DFT results

[LDA (VWN)] Nb4Al3 (space group P6/mmm): electronic density of states near the Fermi level (within about 0.2 eV) = 0.955 states/eV per atom
[MACE-MPA-0 (machine-learned potential)] Co-Ni-In compound Co2NiIn3 (space group I4/mmm), I4/mmm site ordering, fraction of unlike pairs = 67%: bulk modulus = 124 GPa